Calculated properties

| Compound | Space group | System | Theory | Cell volume per atom [Å³/atom] |
|---|---|---|---|---|
| Ag2InGaS4 | #82 | uniaxial strain ∥ [001]: -1.6% | PBE+D3(BJ) | 22.8 |